Simulation summary

When Co on Y's site in cubic Y2O3 (Ia-3) (on the Y site with 6 O neighbours at a mean 2.28 Å, net spin 3 μB at charge +1 and 4 μB at charge 0, in a metastable form at charge +1) is calculated with HSE06 (remark: the same atoms are lower as another defect; such values missed their lab check), the relaxation energy (charge +1, from the geometry of charge 0) is 0.90 eV, the Huang Rhys factor (charge +1, from the geometry of charge 0) is 21, the effective phonon energy (charge +1, along the +1/0 configuration coordinate) is 35 meV, the relaxation energy (charge 0, from the geometry of charge +1) is 1.21 eV, the Huang Rhys factor (charge 0, from the geometry of charge +1) is 33 and the effective phonon energy (charge 0, along the +1/0 configuration coordinate) is 32 meV.

When O on N's site next to a vacancy of N in β-Si3N4 (P63/m) (on the N site with 3 Si neighbours at a mean 1.73 Å and the N site with 3 Si neighbours at a mean 1.74 Å, net spin 0 μB at charge +2 and 1 μB at charge +1, in a metastable form at charge +1) is calculated with HSE06 (remark: one charge is never the lowest (negative U); the pair isn't bound at some charges; such values missed their lab check), the relaxation energy (charge +2, from the geometry of charge +1) is 0.92 eV, the Huang Rhys factor (charge +2, from the geometry of charge +1) is 18, the effective phonon energy (charge +2, along the +2/+1 configuration coordinate) is 43 meV, the relaxation energy (charge +1, from the geometry of charge +2) is 0.91 eV, the Huang Rhys factor (charge +1, from the geometry of charge +2) is 19 and the effective phonon energy (charge +1, along the +2/+1 configuration coordinate) is 41 meV.

We ran r2SCAN on Be at the Al position in alpha-aluminum oxide (net spin 1 μB at charge 0 and 0 μB at charge -1) (remark: from an extrapolated curve; such values missed their lab check) and found that its relaxation energy (charge 0, from the geometry of charge -1) is 0.81 eV and its Huang Rhys factor (charge 0, from the geometry of charge -1) is 12.

When Al at the Ge position in hexagonal germania (net spin 2 μB at charge +1 and 1 μB at charge 0, in a metastable form at charge +1) is calculated with DD-r2SCAN (remark: such values missed their lab check), the relaxation energy (charge +1, from the geometry of charge 0) is 1.38 eV and the relaxation energy (charge 0, from the geometry of charge +1) is 1.57 eV.

We ran HSE06 on a H–N defect pair (H_i–N_O) in IGZO (P2/m) (with its cations ordered, on the O site with 2 Ga + 2 Zn neighbours at a mean 2.03 Å, net spin 1 μB at charge +1 and 0 μB at charge 0, in a metastable form at charge +1) (remark: one charge is never the lowest (negative U); the pair isn't bound at some charges; from an extrapolated curve; such values missed their lab check) and found that its relaxation energy (charge +1, from the geometry of charge 0) is 0.60 eV and its Huang Rhys factor (charge +1, from the geometry of charge 0) is 15.

We ran r2SCAN on a H–Sc defect pair (H_i–Sc_Hf) in HZO (Pc) (net spin 1 μB at charge -1 and 0 μB at charge -2) (remark: one charge is never the lowest (negative U); such values missed their lab check) and found that its relaxation energy (charge -1, from the geometry of charge -2) is 1.95 eV.

We ran HISS on a vacancy of In next to interstitial F in bixbyite In2O3 (Ia-3) (on the In site with 6 O neighbours at a mean 2.19 Å, net spin 2 μB at charge 0 and 1 μB at charge -1) (remark: the same atoms are lower as another defect; one charge is never the lowest (negative U); from an extrapolated curve; such values missed their lab check) and found that its relaxation energy (charge -1, from the geometry of charge 0) is 1.88 eV and its Huang Rhys factor (charge -1, from the geometry of charge 0) is 51.

When a vacancy of O next to interstitial H in alpha-quartz SiO2 (P3221) (net spin 0 μB at charge +1 and 1 μB at charge 0) is calculated with HISS (remark: one charge is never the lowest (negative U); from an extrapolated curve; such values missed their lab check), the relaxation energy (charge 0, from the geometry of charge +1) is 4.09 eV.

When a H–Fe defect pair (H_i–Fe_Ga) in beta-gallium(III) oxide (C2/m) (on the Ga site with 6 O neighbours at a mean 2.00 Å, net spin 4 μB at charge +2 and 5 μB at charge +1) is calculated with DD-r2SCAN (remark: the pair isn't bound at some charges; from an extrapolated curve; such values missed their lab check), the relaxation energy (charge +2, from the geometry of charge +1) is 0.93 eV and the Huang Rhys factor (charge +2, from the geometry of charge +1) is 19.

When vanadium at the Zn position in zincite (zinc oxide) (net spin 0 μB at charge +3 and 1 μB at charge +2) is calculated with HSE06 (remark: such values missed their lab check), the relaxation energy (charge +3, from the geometry of charge +2) is 1.07 eV, the Huang Rhys factor (charge +3, from the geometry of charge +2) is 25, the effective phonon energy (charge +3, along the +3/+2 configuration coordinate) is 39 meV, the relaxation energy (charge +2, from the geometry of charge +3) is 1.16 eV, the Huang Rhys factor (charge +2, from the geometry of charge +3) is 27 and the effective phonon energy (charge +2, along the +3/+2 configuration coordinate) is 39 meV.

When a vacancy–B defect pair (V_N–B_Ga) in wurtzite gallium nitride (P63mc) (net spin 1 μB at charge +2 and 0 μB at charge +1, in a metastable form at charge +1) is calculated with r2SCAN (remark: one charge is never the lowest (negative U); from an extrapolated curve; such values missed their lab check), the relaxation energy (charge +2, from the geometry of charge +1) is 0.80 eV and the Huang Rhys factor (charge +2, from the geometry of charge +1) is 34.

When a vacancy–B defect pair (V_Si–B_C) in 4H-silicon carbide (P63mc) (on the hexagonal site of Si and the quasi-cubic site of C, net spin 2 μB at charge -1 and 1 μB at charge -2) is calculated with HSE06 (remark: the same atoms are lower as another defect; such values missed their lab check), the relaxation energy (charge -1, from the geometry of charge -2) is 0.33 eV, the Huang Rhys factor (charge -1, from the geometry of charge -2) is 5.2, the effective phonon energy (charge -1, along the -1/-2 configuration coordinate) is 55 meV, the relaxation energy (charge -2, from the geometry of charge -1) is 0.34 eV, the Huang Rhys factor (charge -2, from the geometry of charge -1) is 4.9 and the effective phonon energy (charge -2, along the -1/-2 configuration coordinate) is 59 meV.